amorphous InGaZnO4 (a-InGaZnO4), In atom (bonded to 5 O; to 6 O without the defect; 2.19 Å from the defect) at an O vacancy (charge +2; the missing O was bonded to 3 In and 1 Zn; nearest metals Zn at 1.7 Å, In at 2.2 Å, In at 2.3 Å, Ga at 3.1 Å and Ga at 3.3 Å) by HSE06 on r²SCAN geometries (remark: such values missed their lab check, which had only other elements; a learned potential made the glass; includes a lasting rearrangement of the glass; the sign means little, as η is near 1) → ¹¹⁵In NMR quadrupolar coupling parameter C_Q 245 MHz
amorphous In-Ga-Zn oxide (In:Ga:Zn = 3:1:2), In atom (bonded to 5 O at 2.09 to 2.23 Å), defect-free, quenched sample 3 by HSE06 on r²SCAN geometries (remark: such values missed their lab check, which had only other elements; a learned potential made the glass; the sign means little, as η is near 1) → ¹¹⁵In NMR quadrupolar coupling parameter C_Q 180 MHz
amorphous In-Ga-Zn-O (In:Ga:Zn = 4:2:3), In atom (bonded to 5 O at 2.08 to 2.20 Å), pristine, quenched model 1 by r²SCAN with semicore states (remark: such values missed their lab check, which had only other elements; a learned potential made the glass) → ¹¹⁵In NMR quadrupolar coupling parameter C_Q 136 MHz
amorphous In-Ga-Zn-O (In:Ga:Zn = 1:3:2), In atom (bonded to 5 O; 3.31 Å from the defect) at interstitial H (charge -1; as a hydroxyl; nearest metals Zn at 2.6 Å, Ga at 2.6 Å, Ga at 2.7 Å, In at 3.3 Å and In at 3.3 Å) by LAK on r²SCAN geometries (remark: such values missed their lab check, which had only other elements; a learned potential made the glass; metals trap two of the electrons, and in HSE06 such forms are almost never as stable as charge +1) → ¹¹⁵In NMR quadrupolar coupling parameter C_Q 283 MHz
amorphous In-Ga-Zn-O (In:Ga:Zn = 2:1:2), In atom (bonded to 6 O at 2.13 to 2.26 Å), pristine, quenched model 3 by LAK on r²SCAN geometries (remark: such values missed their lab check, which had only other elements; a learned potential made the glass) → ¹¹⁵In NMR quadrupolar coupling parameter C_Q -186 MHz
amorphous In-Ga-Zn-O (In:Ga:Zn = 3:2:1), In atom (bonded to 5 O; 3.69 Å from the defect) at interstitial H (charge -1; as H on metal; nearest metals Ga at 1.6 Å, In at 2.5 Å, In at 2.7 Å, Ga at 3.2 Å and Ga at 3.3 Å) by HSE06 on r²SCAN geometries (remark: such values missed their lab check, which had only other elements; a learned potential made the glass; usually not the lowest form at this charge; includes a lasting rearrangement of the glass) → ¹¹⁵In NMR quadrupolar coupling parameter C_Q 82 MHz
amorphous In2O3 (a-In2O3), In atom (bonded to 6 O at 2.06 to 2.40 Å), pristine, quenched model 4 by r²SCAN with semicore states (remark: such values missed their lab check, which had only other elements; a learned potential made the glass; the sign means little, as η is near 1) → ¹¹⁵In NMR quadrupolar coupling parameter C_Q -263 MHz
a-InZnO (In:Zn = 1:1), In atom (bonded to 6 O at 2.05 to 2.42 Å), pristine, quenched model 4 by r2SCAN (remark: such values missed their lab check, which had only other elements; a learned potential made the glass) → ¹¹⁵In NMR quadrupolar coupling parameter C_Q -199 MHz, EFG asymmetry parameter η 0.71
amorphous In-Ga oxide (In:Ga = 3:1), In atom (bonded to 5 O at 2.04 to 2.25 Å) (the lower in coupling of 2 such), defect-free, quenched sample 1 by HSE06 on r²SCAN geometries (remark: such values missed their lab check, which had only other elements; a learned potential made the glass; the sign means little, as η is near 1) → ¹¹⁵In NMR quadrupolar coupling parameter C_Q 233 MHz
amorphous In-Ga-Zn oxide (In:Ga:Zn = 5:1:3), In atom (bonded to 5 O; 2.81 Å from the defect) at interstitial H (charge -1; as a hydroxyl; nearest metals Ga at 2.4 Å, Ga at 2.6 Å, Zn at 2.6 Å, In at 2.7 Å and In at 2.8 Å) by LAK on r²SCAN geometries (remark: such values missed their lab check, which had only other elements; a learned potential made the glass; it may ionize in a larger cell; metals trap two of the electrons, and in HSE06 such forms are almost never as stable as charge +1; includes a lasting rearrangement of the glass) → ¹¹⁵In NMR quadrupolar coupling parameter C_Q -132 MHz
a-InZnO (In:Zn = 5:1), In atom (bonded to 6 O; 3.96 Å from the defect) at an O vacancy holding one H (charge +1; as H on metal; the missing O was bonded to 4 In and 1 Zn; nearest metals Zn at 1.9 Å, In at 2.4 Å, In at 2.6 Å, In at 2.8 Å and In at 2.8 Å) by HSE06 on r²SCAN geometries (remark: such values missed their lab check, which had only other elements; a learned potential made the glass) → ¹¹⁵In NMR quadrupolar coupling parameter C_Q -189 MHz
amorphous In-Ga-Zn-O (In:Ga:Zn = 1:2:1), In atom (bonded to 6 O at 2.09 to 2.48 Å), pristine, quenched model 4 by r2SCAN (remark: such values missed their lab check, which had only other elements; a learned potential made the glass) → ¹¹⁵In NMR quadrupolar coupling parameter C_Q 157 MHz, EFG asymmetry parameter η 0.47
amorphous In-Ga-Zn oxide (In:Ga:Zn = 10:1:1), In atom (bonded to 6 O at 2.09 to 2.43 Å), defect-free, quenched sample 2 by r2SCAN (remark: such values missed their lab check, which had only other elements; a learned potential made the glass) → ¹¹⁵In NMR quadrupolar coupling parameter C_Q 190 MHz, EFG asymmetry parameter η 0.51
amorphous In-Ga-Zn-O (In:Ga:Zn = 3:1:1), In atom (bonded to 6 O; 3.42 Å from the defect) at interstitial H (charge -1; as a hydroxyl; nearest metals In at 2.7 Å, In at 2.8 Å, In at 2.9 Å, Ga at 2.9 Å and Zn at 3.1 Å) by HSE06 on r²SCAN geometries (remark: such values missed their lab check, which had only other elements; a learned potential made the glass; it may ionize in a larger cell; metals trap two of the electrons, and in HSE06 such forms are almost never as stable as charge +1; includes a lasting rearrangement of the glass) → ¹¹⁵In NMR quadrupolar coupling parameter C_Q -152 MHz
amorphous In-Ga-Zn-O (In:Ga:Zn = 1:4:1), In atom (bonded to 6 O; 2.25 Å from the defect) at an O vacancy holding one H (charge +1; as H on metal; the missing O was bonded to 1 In and 2 Ga; nearest metals Ga at 1.7 Å, Ga at 1.9 Å, In at 2.2 Å, Ga at 3.4 Å and In at 3.4 Å) by HSE06 on r²SCAN geometries (remark: such values missed their lab check, which had only other elements; a learned potential made the glass; the sign means little, as η is near 1) → ¹¹⁵In NMR quadrupolar coupling parameter C_Q -182 MHz
a-InZnO (In:Zn = 1:2), In atom (bonded to 4 O and 1 H; to 5 O without the defect; 1.87 Å from the defect) at an O vacancy holding two H (charge +2; as one H on metal and a hydroxyl; the missing O was bonded to 2 In and 2 Zn; nearest metals Zn at 2.0 Å, In at 2.1 Å, In at 2.6 Å, Zn at 3.0 Å and Zn at 3.0 Å) by r2SCAN (remark: such values missed their lab check, which had only other elements; a learned potential made the glass) → ¹¹⁵In NMR quadrupolar coupling parameter C_Q -179 MHz, EFG asymmetry parameter η 0.43